Formula  Space group  Case  Theory  Remark  Result
clean W(110) surface  -  C atom (bonded to H, 2 C and Mo; C-C 1.45 to 1.48 Å, C-Mo 2.27 Å) of intact adsorbed Mo(C6H6)2, at a coverage of 0.88/nm²  r2SCAN+rVV10  partly dissociated, with a bond stretched by over 18%  C-H bond distance 1.09 Å; height relative to the topmost heavy atom of the surface before adsorption 2.9 Å
SiF3-CH2SiH3 Si-C bond oxidation by aqueous H2O2, cluster model of SiC or SiCO  -  stepwise oxidative pathway, 1 M etchant, 3 added explicit waters  LC-ωPBE-D3(BJ)/SMD//B3LYP-D4  this method missed its lab check; in ωB97M-V/SMD it lies below a neighboring minimum, so is no barrier from that side  Gibbs free energy difference ΔG at 25 °C of transition state 1 (Si-O formation accompanied by H transfer) with respect to the sum of the isolated reactants 45.1 kJ mol⁻¹
H2O2 oxidation of the Si-H bond in SiH2(NH2)-H, a cluster model of hydrogen-rich nitride or polysilazane, in water  -  stepwise oxidative pathway, 1 M etchant, 3 added explicit waters  PBE0-D3(BJ)/SMD//B3LYP-D4  this method missed its lab check; probably overstates the barrier, as another protonated group would leave first  effective activation Gibbs energy at 25 °C (maximum rise above the lowest preceding minimum, reactants included) 77.3 kJ mol⁻¹; decadic logarithm of the Eyring–Polanyi rate per bond in s⁻¹ at 25 °C with etchant at 1 mol dm⁻³ -0.8
gaseous SiF3(OtBu)  -  name: (tert-butoxy)trifluorosilane  binary-encounter-Bethe (BEB) theory on G0W0 levels//ωB97X-D3(BJ)  not checked against measurements  electron-impact TICS at 100 eV 17.6 Å²; electron-impact TICS at 200 eV 14.9 Å²; electron-impact TICS at 500 eV 9.25 Å²; electron-impact TICS at 1000 eV 5.74 Å²
a single Co adatom on Mo(110) with Ir in a quarter of its top layer  -  -  RPBE  the same calculation in r2SCAN+rVV10 missed its lab check on metal adatoms; the added element's arrangement is assumed  ΔE_ads from the free atom (negative = exothermic) -3.936 eV
fluorinated m-HfO2(-111) slab with F coverage of 18.3 nm⁻²  -  one impact of a neutral 50 eV Ar atom, θ = 0°, impact point 0.1 Å from the uppermost Hf atom, impact parameter 0.54 Å to an F at +1.8 Å and 0.10 Å to an Hf at 0 Å relative to the top, T_s = 0 K, at the instant of maximum projectile force  r2SCAN+rVV10 on r2SCAN geometries  not checked against measurements; one trajectory, not a mean  potential energy change ΔE_pot from the resting slab and far-off projectile 16.62 eV
Y/P-codoped HfO2 in the antipolar Pbca phase, 6.25 cation% Y and 6.25 cation% P  -  zero pressure, one Hf28Y2P2O64 SQS  r2SCAN+rVV10  -  effective number of nearest neighbors of O 3.0; mean interatomic distance from O to its bonded neighbors 2.055 Å
a-InGaZnO4 with OH (reconstructed), OH → Cl at 3.4 nm⁻²  -  recoil ejection of Zn from the surface, kick along the outward normal to the Zn atom, which has 3 Zn-O and 1 Zn-Cl bonds to the surface and lies 1.79 Å below the highest atom, 1.16 nm² cell at 0 K, one trajectory after a recoil of 14.59 eV, the departing fragment being the kicked atoms with any ligands that hung on them, less any that have broken away  r2SCAN molecular dynamics  a learned potential made the glass  height gained by the departing fragment at t = 192.41 fs 6.52 Å
amorphous indium-zinc oxide (1:3 In:Zn)  -  O atom (neighbours Zn at 1.88 Å (which has 3 O), Zn at 1.95 Å (4 O), In at 2.10 Å (5 O)), quenched sample no. 6, free of defects, convolved with a 1 eV broadening function, energies calibrated on the observed peak of ZnO  r2SCAN with half a core hole  not checked against measurements; a learned potential made the glass  O K-edge XAS peak cross-section (1st of 3 peaks) 0.89 Mb; O K-edge absorption cross section at the 2nd of 3 peaks 1.08 Mb; O K-edge XANES intensity at the top of peak 3 of 3 (as a cross section) 0.58 Mb
anatase TiO2 (I41/amd) containing 4.6×10²⁰ cm⁻³ substitutional Zr on Ti sites (1.56% site fraction)  -  periodic neutral impurities, r2SCAN lattice of the undoped host, spin-orbit coupling neglected  LAK on r2SCAN geometries  not checked against measurements  impurity scattering potential for electrons (rms matrix element times cell volume) at q = 0.66 Å⁻¹ and 0.12 eV from the conduction band edge 35 eV Å³
CH3C(C)CH3 on Al-terminated D0₂₃-ZrAl3(110)  -  -  rev-vdW-DF2  -  net QTAIM charge on the adsorbate -1.54 e; ΔWF on adsorption, 1.47 nm² per adsorbate -0.26 eV; highest harmonic vibrational frequency of the adsorbate 2989 1/cm
zinc-blende GaAs  F-43m, cubic  Ga-site vacancy neighboring an As antisite on the Ga site, q = 0, S = 1/2, approximately C1 symmetry  HSE06  probably depends on the cell's size  total spin population on the As atoms 0.87 electrons; total spin population on the Ga atoms 0.13 electrons